Formula; Space group; Method; Volume per atom [Å3/atom]
Pd3AgCu2Sn2; Pm, No. 6; PET-OMAD-S (machine-learned potential); 15
Si3Ge; P-4m2, No. 115; SCAN; 21